Task: estimate the r2SCAN+rVV10 result for the reaction Ga-O + CH3OH → Ga-OCH3 + H-O of one molecule with one Ga-O bond in InGaZnO4 in the amorphous state (unreacted molecule adjacent to a 1.84 Å bond picked for a low-energy TS, target Ga 4-fold coordinated by O, leaving O 3-fold by Ga at 114° and 152° to the bond) (remark: a learned potential made the glass).
Answer: QTAIM charge of the attacked Ga center 1.89 e, net atomic charge of the leaving O from Bader analysis -1.32 e, Bader charge on the O atom of the molecule -1.25 e and Bader charge of the transferred hydrogen 0.66 e

Task: estimate the r2SCAN+rVV10 result for the reaction Ga-O + HCl → Ga-Cl + H-O of one molecule with one Ga-O bond in amorphous Ga2O3 (at one 2.03 Å bond picked for a low transition state, with the attacked Ga bonded to 5 O, and the leaving O to 4 Ga at angles of 92°, 94° and 138° to the bond, in the product) (remark: a learned potential made the glass; other bonds change too; the molecule splits at another bond first).
Answer: QTAIM charge of the attacked Ga center 1.92 e, net atomic charge of the leaving O from Bader analysis -1.32 e, Bader charge on the Cl atom of the molecule -0.63 e and Bader charge of the transferred hydrogen 0.62 e